{"formula": "orthorhombic SnNiTi₂(100)", "sg": "Ama2, no. 40", "case": "6.8 Å slab", "xc": "PBEsol", "WF [eV]": 4.21}